Calculated properties

TlCuBe2Te4 (I-42m) was studied in DFT (r2SCAN), where its volumetric mass density equals 6.16 g/cm³, its decomposition energy ΔE_d (compound minus competing phases) equals 59 meV atom⁻¹ and its cohesive energy equals 3.10 eV per atom.
Within DFT (r2SCAN), orthorhombic KLiCuF₅ (#38) is found to have a volumetric mass density of 3.48 g/cm³, a decomposition energy ΔE_d (compound minus competing phases) of 98 meV atom⁻¹ and a cohesive energy of 3.71 eV per atom.
orthorhombic ZnBe₂Cl₆ (#72) was studied in r²SCAN+rVV10, where its volumetric mass density equals 2.36 g/cm³, its decomposition energy ΔE_d (compound minus competing phases) equals 36 meV atom⁻¹ and its cohesive energy equals 3.50 eV per atom.
tetragonal Ca₂Mg₂Hg (#139) was studied in DFT (r2SCAN), where its volumetric mass density equals 3.98 g/cm³, its decomposition energy ΔE_d (compound minus competing phases) equals 33 meV atom⁻¹, its cohesive energy equals 1.90 eV per atom and its total density of states (TDOS) at E_F equals 0.53 per eV per atom.
BaSrTh2O6 (Pmc21) was studied in DFT (r2SCAN), where its volumetric mass density equals 7.40 g/cm³, its decomposition energy ΔE_d (compound minus competing phases) equals 50 meV atom⁻¹ and its cohesive energy equals 6.90 eV per atom.
Within DFT (r2SCAN), D024 ThPd₃ is found to have a volumetric mass density of 12.36 g/cm³, a decomposition energy ΔE_d (compound minus competing phases) of -100 meV atom⁻¹, a cohesive energy of 5.51 eV per atom and a total density of states (TDOS) at E_F of 0.22 per eV per atom.
orthorhombic PtSi (Pnma) was studied in DFT (r2SCAN), where its volumetric mass density equals 12.29 g/cm³, its decomposition energy ΔE_d (compound minus competing phases) equals -32 meV atom⁻¹, its cohesive energy equals 5.86 eV per atom and its total density of states (TDOS) at E_F equals 0.22 per eV per atom. Experiment gives PtSi (Pnma) a density of 12.47 g/cm³ (orthorhombic).
Within DFT (r2SCAN), Li2IrF (R-3m) is found to have a volumetric mass density of 8.88 g/cm³ and a total density of states (TDOS) at E_F of 0.27 per eV per atom.
alpha-cuprous aluminum chloride was studied in DFT (r2SCAN), where its volumetric mass density equals 2.61 g/cm³, its decomposition energy ΔE_d (compound minus competing phases) equals -9 meV atom⁻¹ and its cohesive energy equals 3.51 eV per atom.
Within DFT (r2SCAN), orthorhombic SrAu (#63) is found to have a volumetric mass density of 8.02 g/cm³ and a total density of states (TDOS) at E_F of 0.63 per eV per atom.
monoclinic Hg₄Sc₂O₅ (#12) was studied in DFT (r2SCAN), where its volumetric mass density equals 8.86 g/cm³ and its cohesive energy equals 4.03 eV per atom.
orthorhombic Cu₃Si₄P₇ (#44) was studied in DFT (r2SCAN), where its volumetric mass density equals 3.49 g/cm³, its decomposition energy ΔE_d (compound minus competing phases) equals 34 meV atom⁻¹, its cohesive energy equals 4.09 eV per atom and its total density of states (TDOS) at E_F equals 0.38 per eV per atom.
tetragonal Na₅BaHg₂ (#123) was studied in r²SCAN+rVV10, where its volumetric mass density equals 4.21 g/cm³, its decomposition energy ΔE_d (compound minus competing phases) equals 23 meV atom⁻¹, its cohesive energy equals 1.37 eV per atom and its total density of states (TDOS) at E_F equals 0.48 per eV per atom.
Within DFT (r2SCAN), Cs2IrReO8 (I-42m) (no spin) is found to have a volumetric mass density of 4.83 g/cm³ and a cohesive energy of 4.64 eV per atom.
Within DFT (r2SCAN), orthorhombic Rh₃Te₂ (#63) is found to have a volumetric mass density of 10.39 g/cm³, a cohesive energy of 4.45 eV per atom and a total density of states (TDOS) at E_F of 0.62 per eV per atom.
3R-molybdenum(IV) selenide (#160) was studied in r²SCAN+rVV10, where its volumetric mass density equals 6.81 g/cm³, its decomposition energy ΔE_d (compound minus competing phases) equals -240 meV atom⁻¹ and its cohesive energy equals 4.56 eV per atom. Measurements on MoSe2 (P63/mmc) find a density of 6.9 g/cm³ and a cohesive energy of 4.55 eV per atom (heats of formation).